Calculated properties

V2FeGe (P21/m) by r2SCAN => formation enthalpy -0.25 eV per atom
Sc3PdAl2 (P4/mmm) by r2SCAN => resistivity–mean free path product along the worst axis 26.5 ×10⁻¹⁶ Ω m²
Ba2SrBi6Ta6O27 (Immm) by HSE06 => theoretical band gap with SOC 3.12 eV
Ta2Mn3Fe (P63/mmc) by r2SCAN => average partial charge on tantalum by Bader partitioning 0.75 e, average partial charge on manganese by Bader partitioning -0.30 e, average partial charge on iron by Bader partitioning -0.60 e
Nb2CuAs (P21/m) by r2SCAN => ε2^inter(0.5 eV) 78, ε2^inter(0.75 eV) 52, ε2^inter(1 eV) 36, ε2^inter(1.25 eV) 29, ε2^inter(1.5 eV) 27, ε2^inter(2 eV) 23
V2CSb (P63/mmc) by r2SCAN => antimony electric field gradient (Vzz) -26.1 ×10²¹ V/m², Sb quadrupolar asymmetry parameter ηQ 0.00, Sb quadrupolar coupling constant CQ (absolute value) 343 MHz, highest nuclear quadrupole resonance frequency of antimony 103 MHz
MgNb4VO12 (P1) by r2SCAN+U => slope of ln(magnetic moment) vs. ln(volume) 0.23, hydrostatic bulk modulus 115 GPa
wurtzite MnO (P63mc) by r2SCAN+U => modulus of rigidity 25.9 GPa, elastic modulus 72.4 GPa, negative ratio of transverse to axial strain 0.40, crystallographic density Dx 4.43 g/cm^3, hydrostatic bulk modulus 118 GPa, AU 0.05 [measured: MnO (Fm-3m): shear modulus 68.3 GPa (300 K, isotropic average), bulk modulus 154 GPa (polycrystal, 298 K); MnO (cubic, Fm-3m): Young's modulus 173 GPa (polycrystal, 293 K, isotropic average from single-crystal data), Poisson's ratio 0.313 (293 K, polycrystal average from single-crystal data), density 5.37 g/cm³ (298 K)]
Tb3Co4Ge13 (Pm-3n) by r2SCAN => nearest-neighbour bond length d(Co–Ge) 2.39 Å, NN Ge–Ge separation 2.68 Å, nearest-neighbour bond length d(Tb–Ge) 3.06 Å
Zr2Sn (P4/nmm) by r2SCAN => formation enthalpy -0.52 eV per atom
RbHg(OCN)3 (Pnma) by r2SCAN with spin–orbit coupling => spin-orbit-induced spin splitting in the valence band 0.00 meV, valence-band spin-splitting strength αv 0.00 eV Å, CB spin splitting 0.00 meV, spin-splitting strength α in the conduction band 0.00 eV Å
TlCeF6 (Fm-3m) by r2SCAN => E_hull 157 meV atom⁻¹, cohesive energy per atom 4.52 eV per atom, crystallographic density Dx 4.15 g/cm^3, SOC-corrected formation energy -3.088 eV per atom
Zr3Ru (Cmcm) by r2SCAN => CIELAB lightness L* 79, a* value 1, CIELAB b* (+ yellow, − blue) 0.00, chroma C* 1
Sr2Rh4InAs3 (P-4m2) by r2SCAN => unscreened Drude plasma frequency ħω_p 3.40 eV, smallest principal value of unscreened ħω_p 2.98 eV, lowest bulk plasmon energy 13.72 eV, Q_LSP (−ε′/ε″) at 633 nm 0.29, percentage of solar radiation absorbed by an opaque slab 43 %, daylight transmission at 10 nm thickness 34 %
BaMg2O3 (Immm) by GW (G0W0@r2SCAN) => theoretical VBM–CBM gap 5.63 eV
BaPt2In5 (Immm) by r2SCAN => CIELAB lightness L* 83, a* value 0.00, CIELAB b* (+ yellow, − blue) 5, chroma C* 5
ScNbGa (P4/nmm) by r2SCAN => Sc 3d projected DOS at the Fermi level (states/eV per Sc atom) 0.35, Nb 4d projected DOS at the Fermi level (states/eV per Nb atom) 0.44, Ga 4s projected DOS at the Fermi level (states/eV per Ga atom) 0.006, Ga 4p projected DOS at the Fermi level (states/eV per Ga atom) 0.19
BaLa4Se6 (Cmcm) by r2SCAN+rVV10 => 5p-projected electron count per Ba site in the occupied bands 6.0, DOS-weighted average of E − EF over occupied Ba 5p states -14.11 eV, 5d-projected electron count per La site in the occupied bands 1.9, 4f-projected electron count per La site in the occupied bands 0.2, DOS-weighted average of E − EF over occupied La 4f states -2.68 eV, 4p-projected electron count per Se site in the occupied bands 4.7
BaInAs (P4/nmm) by HSE06 => theoretical band gap with SOC 0.00 eV
Y2Ni3ZnSn4 (P-4m2) by r2SCAN => mean interband ε″ (800–2500 nm) 22
La2Rh4P3 (I-4m2) by r2SCAN => C_abs/V of a small sphere in water (400–700 nm) 15 μm²/μm³, C_abs/V of a small sphere in water (700–1350 nm) 5.6 μm²/μm³
TiFeRhGa (F-43m) by HSE06 => theoretical VBM–CBM gap 0.24 eV
Sr4Ag3Au (Pmm2) by r2SCAN => unscreened Drude plasma frequency ħω_p 4.16 eV, smallest principal value of unscreened ħω_p 3.44 eV, Q_LSP (−ε′/ε″) at 633 nm 0.72, percentage of solar radiation absorbed by an opaque slab 36 %, daylight transmission at 10 nm thickness 44 %, mean interband ε″ (800–2500 nm) 25
YAlSi2 (P-3m1) by r2SCAN => C11 142 GPa, C12 74.6 GPa, C13 51.1 GPa, C33 128 GPa, C44 52.7 GPa, C14 12.1 GPa